A Si atom (in SiH; bonded to H, and to 3 Ir of the surface) of reacted SiH4 (split into SiH (on Ir) and 3 × H (on Ir)) on bare Ir(111) slab (θ = 0.98 nm⁻²) was studied in r2SCAN ΔSCF on r2SCAN+rVV10 geometries (remark: not checked against measurements; other products may be lower), where its Si 2p3/2 CLS relative to Si coordinated to 4 H in an isolated SiH₄ molecule, with the pre-adsorption surface work function added equals -1.68 eV, its initial-state contribution to ΔCEBE(Si 2p3/2) w.r.t. Si bonded to 4 H in an isolated SiH₄ molecule, with the work function φ of the adsorbate-free slab added equals 2.08 eV and its screening contribution to the Si 2p3/2 binding energy shift with respect to Si bound to 4 H in gaseous SiH₄, with the work function of the adsorbate-free surface added equals -3.76 eV.
Within PBEsol + Landauer transport, the F-doped Σ5 (310)[001] symmetric tilt grain boundary in bcc W (interstitial, 6.3 solute atoms/nm²) (remark: the same calculation in r2SCAN missed its lab check on pure metals' clean boundaries; the solute changed the boundary's structure; may not be converged) is found to have a ΔRA relative to the clean boundary of 0.52 fΩ m², a resistance–area product (RA) of 1.55 fΩ m², a mean electron reflectance of 59.6 % and a G/A (Landauer) of 0.3838 ×10¹⁵ S/m².
a 3-atom W cluster on the β-Si₃N₄(101̄0) surface terminated by 4.5 NH₂ and 4.5 NH per nm² (most stable configuration found, no reaction with the surface) was studied in rev-vdW-DF2 (remark: the same calculation in r2SCAN+rVV10 missed its lab check; may include a change of the surface itself; rests on an intact structure that is metastable against reacting with the surface), where its energy gain per atom on clustering of isolated adatoms (positive if clustering is favorable) equals 3.35 eV, its reaction energy for cluster(N) → cluster(N−1) + isolated adatom, all adsorbed equals 4.98 eV, its energy per metal atom referenced to the bulk phase of the metal equals 4.16 eV and its E_b/n relative to isolated gas-phase atoms (positive = bound) equals 4.57 eV.
the gas-phase dissociation styrene⁺ → C8H7 (SMILES [CH]=Cc1ccccc1) + H⁺ was studied in ωB97M-V//ωB97X-D3(BJ) (remark: not checked against measurements), where its 0 K dissociation energy equals 9.93 eV.